DFT results

crystal; symmetry; system; functional; S–Ga distance to the 4 nearest Ga neighbors [angstrom]
zinc-blende GaSb; F-43m; S on Sb's site, charge +1; GGA-PBEsol; 2.54